First-principles data

MACE-MPA-0 (machine-learned potential) predicts that ordered Ge₀.₅Si₀.₅O₂ [P2₁2₁2, no. 18] has a formation energy per atom of -2.2 eV/atom. DFT-PBEsol gives Cd7Al [P4/mmm] (remark: without LO-TO splitting) a highest optical phonon frequency at Γ of 167 cm-1. DFT-PBEsol gives ordered Li₂TiSi₀.₅Ge₀.₅O₅ [P4̄m2, no. 115] (ε_biax = +1.2% in the (001) plane) a volume per atom of 10 A^3/atom. DFT-PBE gives Ge3SiO8 [C2/m] a unit-cell parameter a of 8.825 Å, a unit-cell parameter b of 5.712 Å, a c of 4.428 Å, a density of 5.565 g/cm3, an average nearest-neighbour interatomic distance of 1.842 Å and a cell angle beta (conventional cell) of 90.22 °. PBE+SOC gives Cs [Im-3m] a density of states N(E) averaged over approximately EF ± 0.2 eV of 0.917 states/eV per atom and an average band velocity magnitude at EF of 6.824 10⁵ m/s. PET-OMAD-S (machine-learned potential) gives In4Ga2NSb5 [P3m1] a bulk elastic modulus of 48 GPa. DFT-PBEsol predicts that GaAl2N3 [P3m1] has a mh* (harmonic average over directions) of 0.719 m_0. DFT (LDA) predicts that a 2D sheet of ordered In₀.₅Ga₀.₅S₀.₅Se₀.₅ (biaxially strained in plane by +3%) (remark: without LO-TO splitting) has a highest optical phonon frequency at Γ of 300 cm-1.